Computed values

compound & symmetry & case & method & remark & result \\
\hline
AlCuZr & P$\bar{6}$2m & (10$\bar{1}$0) face, thickness t = 17.0 Å & HSE06 hybrid DFT & doubtful: it includes the strain energy of another functional's geometry & γ$_{surf}$ 2.19 J/m^2 \\
MnPt$_{2}$Zn$_{8}$ & Immm & (010) face, thickness t = 3.5 Å & PET-OMat-S (machine-learned potential) & not the ground state & γ$_{surf}$ 0.82 J/m^2 \\
In2BAs3 & P3m1 & Fe substituting for In (site 4 of 4), 1 in 16 & HSE06 hybrid DFT & doubtful: the moment doesn't fit the electron count, so bands are partly filled on this k-mesh & calculated highest occupied to lowest unoccupied eigenvalue gap 0.000 eV; total magnetization of the cell 4.5 μ_B; largest atomic spin magnetic moment 3.672 μ_B \\
Hf2ZrPt2Se10 & Cm & - & DFT-LDA & doubtful: it includes the strain energy of another functional's geometry & excess enthalpy over a mechanical mixture of C2/m Hf$_{3}$Pt$_{2}$Se$_{10}$ and C2/m Zr$_{3}$Pt$_{2}$Se$_{10}$ -0.523 meV/atom \\